First-principles data

cubic NbMnRuSn (F-43m); r2SCAN; electrons per atom (filled shells, Nb 4d) 4.3; band centre from the Fermi level (filled shells, Nb 4d) -2.93 eV; electrons per atom (filled shells, Mn 3d) 5.8; band centre from the Fermi level (filled shells, Mn 3d) -2.75 eV; electrons per atom (filled shells, Ru 4d) 7.5; band centre from the Fermi level (filled shells, Ru 4d) -2.96 eV
tetragonal Ca2AgAu4Ga3 (P-4m2); r2SCAN; states at the Fermi level 0.39 per eV per atom
tetragonal CsLiHgTe2 (I-4m2); r2SCAN+rVV10; nearest neighbours (Hg–Te) 2.87 Å; nearest neighbours (Li–Te) 2.87 Å; nearest neighbours (Cs–Te) 3.93 Å
tetragonal ScAgBi2 (P4/mmm); r2SCAN; mean Bader charge (Sc) 1.47 e; mean Bader charge (Ag) -0.26 e; mean Bader charge (Bi) -0.60 e
tetragonal BaRh2GeP (I4mm); r2SCAN; plasma frequency 3.59 eV; rms Fermi velocity 5.03 ×10⁵ m/s; resistivity times mean free path 20.9 ×10⁻¹⁶ Ω m²; lowest plasma frequency 2.60 eV; highest plasma frequency 4.00 eV; resistivity times mean free path along best axis 17.2 ×10⁻¹⁶ Ω m²
monoclinic AcCH (C2/m); HSE06; computed band gap with spin-orbit coupling 0.00 eV
orthorhombic Y2Pd5Ga4 (Fmmm); r2SCAN; interband ε2 (3 eV) 10; interband ε2 (5 eV) 6.3
tetragonal Sr3Lu2O5Br2 (I4/mmm); r2SCAN shifted to the HSE06 gap; refractive index at long wavelengths 1.88; electronic permittivity 3.53; refractive index at 589 nm 1.91; birefringence at long wavelengths 0.013; birefringence at 589 nm 0.014; Abbe number 41
orthorhombic K2BeTe2 (Ibam); r2SCAN; r2SCAN gap without the coupling 2.92 eV
monoclinic CaSiO3 (P21/m); r2SCAN; mean Bader charge (Ca) 1.64 e; mean Bader charge (Si) 3.31 e; mean Bader charge (O) -1.65 e
tetragonal CaGeAs (P4/nmm); r2SCAN; volume 24.3 Å³/atom
rhombohedral GaAsO3 (R3m); r2SCAN; electron mass (in the ab plane) 0.37 m_e; electron mass (along c) 0.40 m_e
hexagonal BaGe3 (P63/mmc); r2SCAN; interband ε2 (3 eV) 17; interband ε2 (5 eV) 7.1
Y3InN (P63/mmc); r2SCAN; reflectance (450 nm) 40 %; reflectance (550 nm) 43 %; reflectance (633 nm) 46 %; reflectance (650 nm) 45 %
orthorhombic CaRh6In5 (Cmmm); r2SCAN; absorption of a small sphere in water (400 to 700 nm) 18 μm²/μm³; absorption of a small sphere in water (700 to 1350 nm) 6.0 μm²/μm³
rhombohedral Y3Ag3ZrSe8 (R-3m); r2SCAN+rVV10; mean Bader basin volume (Ag) 19.4 Å³; mean Bader basin volume (Y) 15.1 Å³; mean Bader basin volume (Zr) 13.6 Å³; mean Bader basin volume (Se) 31.9 Å³
orthorhombic V5Rh6Ge (Immm); r2SCAN; resistivity times mean free path along worst axis 75.1 ×10⁻¹⁶ Ω m²
rhombohedral Zr2CrCo3 (R-3m); r2SCAN (remark: metallic, and in good metals electrons carry most of the heat); bulk over shear modulus 2.72; longitudinal sound speed 5.18 km/s; transverse sound speed 2.57 km/s; mean sound speed 2.89 km/s; Debye temperature 353 K; minimum lattice thermal conductivity 0.97 W/(m K)
monoclinic Ir2Zn6Ga (C2/m); r2SCAN; volume 13.8 Å³/atom
B2 AuCd; r2SCAN; mean Bader basin volume (Au) 21.6 Å³; mean Bader basin volume (Cd) 16.1 Å³
orthorhombic LuBiRu2O7 (Imma); r2SCAN; electrons per atom (filled shells, Bi 6p) 1.2; band centre from the valence band top (filled shells, Bi 6p) -5.45 eV; electrons per atom (filled shells, Ru 4d) 5.9; band centre from the valence band top (filled shells, Ru 4d) -3.55 eV; electrons per atom (filled shells, O 2p) 4.9; band centre from the valence band top (filled shells, O 2p) -4.52 eV
Rb3CaMn2Br9 (P-3m1); r2SCAN+U+rVV10; electron effective mass 0.81 m_e
monoclinic Sc2Te3 (C2/c); r2SCAN+rVV10; electron density of states mass 0.52 m_e; effective density of conduction states at 300 K 9.3e+18 per cm³; distance to the next conduction band 0.84 eV; hole mass 0.25 m_e; hole density of states mass 0.26 m_e; effective density of valence states at 300 K 3.2e+18 per cm³
tetragonal Sr2LaRh4Sn3 (P-4m2); r2SCAN; density 7.63 g/cm³
CuGa(SO4)2 (C2/m); r2SCAN; electrons per atom (filled shells, S 3p) 1.2; band centre from the valence band top (filled shells, S 3p) -9.17 eV; electrons per atom (filled shells, O 2p) 4.7; band centre from the valence band top (filled shells, O 2p) -5.73 eV
URh2Zn20 (Fd-3m); r2SCAN; magnetisation 0.088 T; spin polarisation at Fermi level 21 %
monoclinic Y3Ni2Ge4 (C2/m); r2SCAN; unscreened plasma energy of free electrons 2.97 eV; least unscreened plasma energy over polarisations 2.12 eV; lowest plasmon 15.88 eV; sunlight absorbed by an opaque piece 49 %; daylight through a 10 nm film 31 %; width of hyperbolic range 0.00 eV
orthorhombic AuInSnS3 (Cmcm); r2SCAN; formation energy -0.50 eV/atom
monoclinic Cs2PaF7 (C2/c); r2SCAN; elastic constant (C46) -1.7 GPa
tetragonal BiAuOTe (P4/nmm); r2SCAN; quadrupole coupling size (O) 0.986 MHz; highest NQR line (O) 0.296 MHz; field gradient Vzz (Te) 33.0 ×10²¹ V/m²; field gradient's asymmetry (Te) 0.00
triclinic Ga2O(PO4) (P-1); r2SCAN; electron density of states mass 2.2 m_e; effective density of conduction states at 300 K 8.1e+19 per cm³; distance to the next conduction band 1.07 eV; hole mass 4.8 m_e; hole density of states mass 8.7 m_e; effective density of valence states at 300 K 6.4e+20 per cm³
triclinic CuScW2O8 (P-1); r2SCAN; field gradient Vzz (Cu) -9.02 ×10²¹ V/m²; field gradient's asymmetry (Cu) 0.23; quadrupole coupling size (Cu) 48.0 MHz; highest NQR line (Cu) 24.2 MHz; field gradient Vzz (Sc) -3.00 ×10²¹ V/m²; field gradient's asymmetry (Sc) 0.98